* Ti₂SnC MAX phase: r2SCAN cell volume per atom 15 Å3/atom
* CaSbF₅ in Cmcm: G0W0@r2SCAN (with r2SCAN's spin-orbit coupling added) smallest direct bandgap in single-shot GW (G₀W₀) with spin–orbit effects 8.23 eV, calculated offset of the smallest direct gap above the band gap in G0W0 with SOC 0.10 eV
* Zr₆P₂O in C2/m, Heᵢ: r2SCAN change in the cell's net magnetic moment due to a single helium interstitial 0.00 Bohr magnetons
* RbVN₂ in I4̄2d: HSE06 calculated band-gap energy 1.4 eV
* BN in P63/mmc: r2SCAN+rVV10 calculated band-gap energy 4.0 eV; vs experimental value: band gap 6.4 eV (hexagonal, approximate)
* Sc2OsRh in Fm-3m, (331) surface: r2SCAN+rVV10 work function Φ 4.0 eV
* Mn₂Pd₃ in I4/mmm: r2SCAN bulk elastic modulus 148 GPa
* TiTaN in P4/nmm: r2SCAN bulk elastic modulus 246 GPa
* AsIO5 in Cc, Zr on As's site: r2SCAN, against HSE06's band edges acceptor ionization energy ΔEA from the valence band edge 1.05 eV, energy separation between the deepest defect level and the nearest band edge 1.05 eV
* Hg2ZnTe3 in Cc: HSE06 with spin-orbit coupling where it matters, at 300 K m*_DOS,h (HSE06) 0.56 m0
* Y₃GaN(1 1 0) in Pm3̄m: r2SCAN work function Φ 2.7 eV
* orthorhombic BaCu₂S₂: HSE06+D3 net magnetic moment μ 0.0 Bohr magnetons per atom